* alpha-quartz GeO₂ (space group #152): r2SCAN meta-GGA density 4.26 g/cm³, energy above competing phases 58 meV/atom, cohesive energy 4.95 eV/atom [measured: density = 4.228 g/cm³ (α-quartz type, 298 K), cohesive energy = 4.9094 eV per atom (hexagonal, 0 K)]
* ordered LaNi₂Sn₁.₅Ge₀.₅ (space group #115): r2SCAN meta-GGA density 7.98 g/cm³, energy above competing phases 32 meV/atom, cohesive energy 4.57 eV/atom, states at Fermi level 0.65 per eV per atom
* PbCu₂Y₂ (space group #127): r2SCAN meta-GGA density 7.88 g/cm³, energy above competing phases 65 meV/atom, cohesive energy 4.19 eV/atom, states at Fermi level 0.51 per eV per atom
* Co₄Mn₃Ge (space group #139): r2SCAN meta-GGA density 8.29 g/cm³, cohesive energy 4.21 eV/atom
* V₃RuIn₁₂O₂₈ (space group #8): r2SCAN meta-GGA density 6.52 g/cm³, energy above competing phases 60 meV/atom, cohesive energy 4.83 eV/atom
* SnBrF (space group #129): rev-vdW-DF2 density 5.57 g/cm³, energy above competing phases 7 meV/atom
* In₄Hf₃ (space group #127): r2SCAN meta-GGA density 10.16 g/cm³, energy above competing phases 132 meV/atom, cohesive energy 4.22 eV/atom, states at Fermi level 0.70 per eV per atom
* half-Heusler PdYSb (space group #216): r2SCAN+rVV10 density 7.49 g/cm³, energy above competing phases -129 meV/atom, cohesive energy 5.09 eV/atom
* Ga₂Cu₂Th (space group #129): r2SCAN meta-GGA density 9.39 g/cm³, energy above competing phases -11 meV/atom, cohesive energy 4.36 eV/atom, states at Fermi level 0.39 per eV per atom
* Tl2CoF4 (space group I4/mmm): r2SCAN meta-GGA density 7.69 g/cm³, energy above competing phases -4 meV/atom, cohesive energy 3.84 eV/atom
* Mo₂CaO₄ (space group #227): r2SCAN+U density 5.15 g/cm³, energy above competing phases 34 meV/atom
* CuFe₃Hf₄ (space group #123): r2SCAN meta-GGA density 12.35 g/cm³, energy above competing phases 71 meV/atom, cohesive energy 5.55 eV/atom, states at Fermi level 0.55 per eV per atom
* MoZrN₂ (space group #166): r2SCAN meta-GGA density 8.10 g/cm³, energy above competing phases 218 meV/atom, cohesive energy 6.28 eV/atom, states at Fermi level 0.50 per eV per atom
* Al₂Co₃Fe (space group #123): r2SCAN meta-GGA density 6.95 g/cm³, energy above competing phases 22 meV/atom, cohesive energy 4.76 eV/atom, states at Fermi level 0.22 per eV per atom
* PtAg5 (space group P-62m): r2SCAN meta-GGA density 12.04 g/cm³, energy above competing phases 21 meV/atom, cohesive energy 3.34 eV/atom, states at Fermi level 0.27 per eV per atom
* Tl₄Sm₅ (space group #139): r2SCAN meta-GGA density 9.94 g/cm³, energy above competing phases 55 meV/atom, states at Fermi level 0.53 per eV per atom
* Sn₂Rb₂O₃ (space group #166): r2SCAN+rVV10 density 4.76 g/cm³, energy above competing phases -53 meV/atom, cohesive energy 4.04 eV/atom
* ThNF (space group #166): optB86b-vdW density 9.38 g/cm³, energy above competing phases -110 meV/atom
* Sn₂Hf₃ (space group #127): r2SCAN meta-GGA density 11.66 g/cm³, energy above competing phases 75 meV/atom, cohesive energy 5.48 eV/atom, states at Fermi level 0.64 per eV per atom
* CoMgGe₂ (space group #63): r2SCAN meta-GGA density 6.30 g/cm³, energy above competing phases 63 meV/atom, cohesive energy 3.67 eV/atom, states at Fermi level 0.33 per eV per atom
* sidorenkite (Na₃MnCO₇P): r2SCAN+U+rVV10 density 3.05 g/cm³, energy above competing phases -14 meV/atom [measured: density = 2.98 g/cm³ (sidorenkite, single crystal, calculated from X-ray cell)]
* YSBr (space group #59): optB86b-vdW density 3.84 g/cm³, energy above competing phases 3 meV/atom [measured: density = 3.79 g/cm³ (FeOCl type, X-ray density)]
* half-Heusler CoZrSb: r2SCAN meta-GGA density 8.09 g/cm³, energy above competing phases -222 meV/atom, cohesive energy 5.09 eV/atom
* alpha-GaO(OH) (space group Pnma): r2SCAN meta-GGA density 5.20 g/cm³, energy above competing phases -13 meV/atom, cohesive energy 4.44 eV/atom [measured: density = 5.23 g/cm³ (orthorhombic, 298 K)]